Fe6AlGe (P4/mmm, tetragonal) was studied in DFT-r2SCAN, where its Wulff-averaged surface energy equals 2.02 J/m2, its Wulff area fraction of the main facet family equals 47 %, its equilibrium morphology flatness equals 1.04, its sphericity (Wulff construction) equals 0.95 and its E_form (5 nm NP) equals 0.093 eV/atom. Nb3Mo7 (C2/m, monoclinic) was studied in DFT-r2SCAN, where its B0 equals 243 GPa. A (132)-oriented surface of Mg2ZrIr3 (Cmmm, orthorhombic) was studied in DFT-r2SCAN, where its surface energy γ equals 2.1 J/m2. Within r2SCAN+rVV10, Ti3SnO8 (Cmmm, orthorhombic) is found to have an elastic shear modulus of 112 GPa and a Young's modulus of elasticity of 289 GPa. Within DFT-HSE06, Ba2SeO5 (I4mm, tetragonal) is found to have a computed Eg (direct) of 3.86 eV and a computed band gap including spin-orbit coupling of 3.86 eV. CaBi6O4(PO4)4 (P-1, triclinic) was studied in DFT-r2SCAN, where its total magnetic moment per atom equals 0.0 Bohr magnetons per atom. HoZrPt6 (Fm-3m) was studied in DFT-r2SCAN, where its B0 equals 218 GPa. The (100) surface of Cu5Au6 (Immm) was studied in DFT (LDA), where its work function equals 5.2 eV. Within DFT-r2SCAN, Ba12V4O19 (C2/m, monoclinic) is found to have an elastic shear modulus of 36 GPa and a Young's modulus of elasticity of 92 GPa. Within r2SCAN+U, A-site-ordered perovskite NdCu3Fe4O12 is found to have a ΔHf of -1.6 eV/atom. Within DFT-r2SCAN, CaGe2O5 (Pbam, orthorhombic) is found to have a ΔHf of -2.3 eV/atom. Within DFT-r2SCAN, a (001)-oriented surface of CaPt2Al2 (I4/mmm, tetragonal) is found to have a work function of 2.7 eV. ScCo3Si2 (P6/mmm) was studied in DFT-r2SCAN, where its elastic shear modulus equals 129 GPa and its Young's modulus of elasticity equals 317 GPa. Within r2SCAN+U, Lu16Cu15NbO48 (P-1) (remark: the magnetic order is undecided) is found to have a total magnetic moment per atom of 0.0 Bohr magnetons per atom. Within DFT-r2SCAN, CaGaGe (P63/mmc, hexagonal) is found to have a total magnetic moment per atom of 0.0 Bohr magnetons per atom. Within DFT-r2SCAN, LiMg5Ga3 (P63/mcm) is found to have a ΔHf of -0.1 eV/atom. Within an estimate of Ce³⁺'s light (r2SCAN+U ΔSCF and a learned potential's force constants), olivine-type CaMgGeO4 is found to have an estimated Ce³⁺ Stokes shift of 0.42 eV and an estimated PL linewidth of each Ce(III) doublet component at T = 300 K of 275 meV. V6GeSi (Pm-3, cubic) was studied in DFT-r2SCAN, where its ΔHf equals -0.4 eV/atom. Within DFT-r2SCAN, Gd3Tl5 (Cmcm) is found to have a volume per atom of 27 Å³ per atom. Within a learned potential, on slabs that it relaxed and DFT didn't, Ni3Pt2Sn4 (P3m1) is found to have a ⟨γ⟩_Wulff (MLIP-relaxed slabs, not DFT-relaxed) of 1.557 J/m2, a Wulff area fraction of the main facet family from slabs relaxed with a machine-learning potential but not with DFT of 18 %, an equilibrium morphology flatness from MLFF-optimised slabs without DFT re-optimisation of 1, an elongation of the Wulff construction from slabs optimized with a machine learning interatomic potential but not with DFT of 1.12 and a sphericity of the equilibrium crystal shape from slabs relaxed with a machine-learning potential rather than DFT of 0.98. A (01-12)-oriented surface of Ta5Ga2C3 (R-3m, rhombohedral) was studied in DFT-r2SCAN, where its ΔE_O* (r2SCAN) equals -1.731 eV. Within DFT-r2SCAN, Li2Mg3Si2 (P2/m) is found to have a ΔHf of -0.2 eV/atom. V(Zr)^{0} in CaZrAu2Ga2 (P-6m2, hexagonal) was studied in DFT-r2SCAN, where its change in net magnetic moment per vacancy equals 0.00 μ_B. A (110)-oriented surface of Al2GeSe (I-42d, tetragonal) was studied in r2SCAN+rVV10, where its ionisation energy equals 5.2 eV. Within DFT-r2SCAN, BaCdTl3 (I4mm, tetragonal) is found to have a total magnetic moment per atom of 0.0 Bohr magnetons per atom. Within DFT-r2SCAN, Ti7TaC8 (Fm-3m, cubic) is found to have a ΔHf of -1.0 eV/atom. Within DFT-r2SCAN, Ba4Au7AlF32 (P1, triclinic) is found to have a crystallographic density Dx of 5.93 g/cc, an energy above the lowest-energy combination of other phases of 22 meV atom⁻¹ and a cohesive energy of 3.77 eV/atom. The (101) surface of Sr2NiWO6 (I4/m) was studied in the study of adsorption in HSE06+D4 (starting from r2SCAN's structures), where its HSE06-D4 adsorption energy of H2O equals -0.88 eV, its HSE06-D4 adsorption energy of NH3 equals -0.91 eV and its ΔEad(H2O) − ΔEad(NH3) from D4-corrected HSE06 equals 0.03 eV. Within DFT-r2SCAN, MgAl2S4 (Fd-3m) is found to have a shallow-donor binding energy in the hydrogenic effective-mass approximation of 65.8 meV, a donor Bohr radius of 11.0 Å and an ε_static (point-charge screening) of 9.9. K3P (potassium phosphide) (P63/mmc, hexagonal) was studied in r2SCAN+rVV10, where its ΔHf equals -0.4 eV/atom. FeNi7 (Fm-3m, cubic) was studied in DFT-r2SCAN, where its largest local moment equals 3.13 μ_B, its volume magnetization μ0M equals 1.09 T, its absolute value of the spin polarization at EF equals 67 % and its E(lowest non-FM order) − E(FM) equals 61 meV per magnetic atom. Within DFT-r2SCAN, Mg2GaAsN4 (Pmn21, orthorhombic) is found to have a ΔHf of -0.6 eV/atom.